Compound & Space group & System & Functional & Remark & ¹⁷⁷Hf Fermi contact hyperfine interaction [MHz] & ¹⁷⁷Hf anisotropic hyperfine parameter b (A∥ = a + 2b) [MHz] \\
\hline
ZrHfO₄ & Pc & V(Zr), polar orthorhombic phase, Hf and Zr in alternate (001) planes, charge -1, spin 1/2, about C1 symmetry, nucleus: Hf with 7 O at 2.05 to 2.32 Å, 4.18 Å from the atom with the most spin & DD-PBE0 on HSE06 geometries & the state is in doubt; the isotropic part lacks core polarization & 1.16 & 0.19 \\
HfO2 & Pca21 & F on O's site, charge 0, spin 1/2, on the O site with 3 Hf at a mean 2.10 Å, about C1 symmetry, nucleus: Hf with 7 O at 2.06 to 2.25 Å, 3.16 Å from the atom with the most spin & hybrid DFT (HSE06) & hardly checked against measurements for such a metal; this charge is never the stable one; the electron may be partly the host's own; the orbital term is left out, and may be large; the isotropic part lacks core polarization & -6.20 & 8.10 \\
HfSiO₄ & I4₁/amd & V(Si), charge 0, spin 1, about C1 symmetry, nucleus: Hf with 8 O at 2.01 to 2.39 Å, 3.32 Å from the atom with the most spin & hybrid DFT (HSE06) & a lower, rearranged state exists; the state is in doubt; the isotropic part lacks core polarization & 5.34 & 1.45 \\